First-principles data

- gaseous CFBrI2, name: bromofluorodiiodomethane: B2GP-PLYP-D3(BJ)//ωB97X-D3(BJ) VIE 9.34 eV